DFT results

amorphous-phase InGaZnO₄, In atom (bonded to 5 O; to 6 O without the defect; 2.41 Å from the defect) at an O vacancy holding two H (charge +2; as one H on metal and a hydroxyl; the missing O was bonded to 3 In and 1 Zn; nearest metals In at 2.0 Å, In at 2.3 Å, In at 2.4 Å, Zn at 2.4 Å and Zn at 3.0 Å) by LAK on r2SCAN geometries (remark: such values missed their lab check, which had only other elements; a learned potential made the glass) => nuclear quadrupole interaction constant C_Q(¹¹⁵In) -127 MHz
amorphous oxide of In and Zn in the atomic ratio 1:3, In atom (bonded to 5 O; to 6 O without the defect; 2.62 Å from the defect) at an O vacancy holding two H (charge +2; as one H on metal and a hydroxyl; the missing O was bonded to 2 In and 2 Zn; nearest metals Zn at 1.8 Å, Zn at 2.3 Å, In at 2.5 Å, In at 2.6 Å and Zn at 2.8 Å) by r2SCAN (remark: such values missed their lab check, which had only other elements; a learned potential made the glass) => nuclear quadrupole interaction constant C_Q(¹¹⁵In) 350 MHz, asymmetry parameter η of the electric field gradient tensor 0.13
amorphous oxide of In and Ga in the atomic ratio 3:1, In atom (bonded to 5 O at 2.06 to 2.19 Å), defect-free, quenched sample 2 by r2SCAN with semicore states (remark: such values missed their lab check, which had only other elements; a learned potential made the glass) => nuclear quadrupole interaction constant C_Q(¹¹⁵In) 212 MHz
amorphous 2:1:1 indium-gallium-zinc oxide, In atom (bonded to 6 O at 2.09 to 2.32 Å), defect-free, quenched sample 6 by r2SCAN with semicore states (remark: such values missed their lab check, which had only other elements; a learned potential made the glass) => nuclear quadrupole interaction constant C_Q(¹¹⁵In) 247 MHz
amorphous 3:1:1 indium-gallium-zinc oxide, In atom (bonded to 4 O at 2.01 to 2.13 Å), defect-free, quenched sample 2 by HSE06 on r2SCAN geometries (remark: such values missed their lab check, which had only other elements; a learned potential made the glass) => nuclear quadrupole interaction constant C_Q(¹¹⁵In) 206 MHz
amorphous 1:1:2 indium-gallium-zinc oxide, In atom (bonded to 5 O; to 6 O without the defect; 3.50 Å from the defect) at an O vacancy (charge 0; the missing O was bonded to 2 In and 2 Zn; nearest metals Zn at 1.7 Å, In at 1.8 Å, In at 2.5 Å, Zn at 2.6 Å and Zn at 3.5 Å) by HSE06 on r2SCAN geometries (remark: such values missed their lab check, which had only other elements; a learned potential made the glass) => nuclear quadrupole interaction constant C_Q(¹¹⁵In) 203 MHz
amorphous 2:1:2 indium-gallium-zinc oxide, In atom (bonded to 5 O at 2.09 to 2.18 Å) (the higher in coupling of 2 such), defect-free, quenched sample 3 by HSE06 on r2SCAN geometries (remark: such values missed their lab check, which had only other elements; a learned potential made the glass) => nuclear quadrupole interaction constant C_Q(¹¹⁵In) 309 MHz
amorphous oxide of In and Zn in the atomic ratio 5:1, In atom (bonded to 6 O at 2.13 to 2.34 Å), defect-free, quenched sample 2 by r2SCAN (remark: such values missed their lab check, which had only other elements; a learned potential made the glass) => nuclear quadrupole interaction constant C_Q(¹¹⁵In) -98 MHz, asymmetry parameter η of the electric field gradient tensor 0.70
amorphous 3:1:2 indium-gallium-zinc oxide, In atom (bonded to 5 O; 3.74 Å from the defect) at an O vacancy holding two H (charge +2; as one H on metal and a hydroxyl; the missing O was bonded to 2 In and 1 Ga; nearest metals In at 2.1 Å, In at 2.4 Å, Ga at 2.4 Å, Ga at 3.2 Å and Zn at 3.5 Å) by r2SCAN (remark: such values missed their lab check, which had only other elements; a learned potential made the glass) => nuclear quadrupole interaction constant C_Q(¹¹⁵In) -365 MHz, asymmetry parameter η of the electric field gradient tensor 0.31
amorphous In-Ga-Zn oxide (In:Ga:Zn = 2:3:1), In atom (bonded to 5 O; 3.85 Å from the defect) at interstitial H (charge -1; as a hydroxyl; nearest metals Ga at 2.3 Å, Ga at 2.4 Å, Ga at 2.5 Å, In at 2.5 Å and In at 2.8 Å) by LAK on r2SCAN geometries (remark: such values missed their lab check, which had only other elements; a learned potential made the glass; it may ionize in a larger cell; metals trap two of the electrons, and in HSE06 such forms are almost never as stable as charge +1) => nuclear quadrupole interaction constant C_Q(¹¹⁵In) -178 MHz
amorphous oxide of In and Zn in the atomic ratio 1:1, In atom (neighbours O at 2.05, 2.09, 2.14, 2.18 and 2.32 Å; nearest metal Zn at 2.99 Å; 2.54 Å from the defect) at an O vacancy (charge +2; the missing O was bonded to 3 In and 1 Zn; nearest metals Zn at 2.1 Å, In at 2.2 Å, In at 2.5 Å, In at 2.7 Å and Zn at 3.4 Å) by LAK on r2SCAN geometries (remark: such values missed their lab check, which had only other elements; a learned potential made the glass) => nuclear quadrupole interaction constant C_Q(¹¹⁵In) -258 MHz, asymmetry parameter η of the electric field gradient tensor 0.68
amorphous 5:1:3 indium-gallium-zinc oxide, In atom (bonded to 6 O; 3.46 Å from the defect) at an O vacancy (charge 0; the missing O was bonded to 3 In and 1 Ga; nearest metals In at 2.0 Å, In at 2.1 Å, In at 2.3 Å, Ga at 2.6 Å and In at 3.5 Å) by r2SCAN (remark: such values missed their lab check, which had only other elements; a learned potential made the glass; it may ionize in a larger cell) => nuclear quadrupole interaction constant C_Q(¹¹⁵In) -152 MHz, asymmetry parameter η of the electric field gradient tensor 0.72
amorphous In-Zn oxide (In:Zn = 1:5), In atom (with a share of the trapped electrons; neighbours O at 2.13, 2.14, 2.14 and 2.21 Å; nearest metal Zn at 2.66 Å; 2.18 Å from the defect) at an O vacancy (charge 0; the missing O was bonded to 1 In and 3 Zn; nearest metals Zn at 1.6 Å, Zn at 1.7 Å, In at 2.2 Å, Zn at 2.6 Å and Zn at 3.1 Å) by r2SCAN (remark: such values missed their lab check, which had only other elements; a learned potential made the glass; the sign means little, as η is near 1) => nuclear quadrupole interaction constant C_Q(¹¹⁵In) 134 MHz, asymmetry parameter η of the electric field gradient tensor 0.93
amorphous 4:1:1 indium-gallium-zinc oxide, In atom (bonded to 6 O; 3.78 Å from the defect) at interstitial H (charge +1; as a hydroxyl; nearest metals Zn at 2.5 Å, In at 2.6 Å, Ga at 2.6 Å, In at 2.7 Å and In at 3.0 Å) by r2SCAN (remark: such values missed their lab check, which had only other elements; a learned potential made the glass) => nuclear quadrupole interaction constant C_Q(¹¹⁵In) -259 MHz, asymmetry parameter η of the electric field gradient tensor 0.33
amorphous In-Ga oxide (In:Ga = 1:1), In atom (neighbours O at 2.10, 2.21, 2.22 and 2.28 Å; H at 1.77 Å; nearest metal Ga at 3.29 Å; 1.77 Å from the defect) at interstitial H (charge -1; as H on metal; nearest metals In at 1.8 Å, Ga at 2.7 Å, In at 2.8 Å, Ga at 2.9 Å and Ga at 3.1 Å) by r2SCAN (remark: such values missed their lab check, which had only other elements; a learned potential made the glass; usually not the lowest form at this charge; the sign means little, as η is near 1) => nuclear quadrupole interaction constant C_Q(¹¹⁵In) 288 MHz, asymmetry parameter η of the electric field gradient tensor 0.98
amorphous 4:2:3 indium-gallium-zinc oxide, In atom (neighbours O at 2.13, 2.14, 2.18, 2.20, 2.20 and 2.26 Å; nearest metal Ga at 3.04 Å; 3.17 Å from the defect) at interstitial H (charge +1; as a hydroxyl; nearest metals Ga at 2.4 Å, In at 2.7 Å, Ga at 2.8 Å, In at 2.8 Å and In at 2.8 Å) by LAK on r2SCAN geometries (remark: such values missed their lab check, which had only other elements; a learned potential made the glass; the sign means little, as η is near 1) => nuclear quadrupole interaction constant C_Q(¹¹⁵In) -39 MHz, asymmetry parameter η of the electric field gradient tensor 0.96